Calculated properties

## CsTi3InBi4 intermetallic in P6/mmm, hexagonal
r²SCAN+rVV10 results
volume: 31 Å³ per atom

## CsLi2TlTiO4 in Pbam, orthorhombic
r²SCAN+rVV10 results
calculated least direct gap: 3.30 eV